zincblende CuBr was studied in HSE06, where its calculated electronic band gap equals 2.13 eV. As measured, it has a band gap of 3.08 eV. Within r²SCAN50, Sb2Se5 in Fdd2 is found to have a calculated electronic band gap of 4.00 eV.